DFT results

- non-crystalline SiO₂, one CO2 molecule, single-cell bottleneck in a ring containing 8 silicon and 8 oxygen atoms, center-to-nearest-atom distance 2.31 Å in the pristine glass, closest approach 2.62 Å between C and O: PBE0-D3(BJ) on r²SCAN+rVV10 geometries (remark: not checked against measurements; a learned potential made the glass) activation energy for permeation, from the gas phase to the top of the easiest path through the glass 0.88 eV, migration barrier from the lowest-energy site to the highest saddle point on the most favorable path through the glass 1.23 eV
- amorphous SiOCN with 11 at.% H (Si₄₀O₄₀N₁₈C₁₀H₁₄ model), one CO molecule, at one cell's bottleneck, in a ring of 8 Si, 1 C, 2 N and 5 O atoms, centred 2.18 Å from the nearest atom of the undisturbed glass, closest contact C to H 2.36 Å: rev-vdW-DF2 on r²SCAN+rVV10 geometries (remark: not checked against measurements; the glass is a bond-switching model; for the intact gas, which may also react with the glass) activation energy for permeation, from the gas phase to the top of the easiest path through the glass 0.31 eV, migration barrier from the lowest-energy site to the highest saddle point on the most favorable path through the glass 0.60 eV
- organosilicate glass (SiCOH) with two methyl groups to three Si (modelled as Si27C18O45H54), one Ar atom, at one cell's bottleneck, centred 1.77 Å from the nearest atom of the undisturbed glass, closest contact Ar to H 2.46 Å: rev-vdW-DF2 on r²SCAN+rVV10 geometries (remark: not checked against measurements; the glass is a bond-switching model; what the saddle joins is unconfirmed; the top is approximate, as no saddle converged) activation energy for permeation, from the gas phase to the top of the easiest path through the glass 0.26 eV, migration barrier from the lowest-energy site to the highest saddle point on the most favorable path through the glass 0.45 eV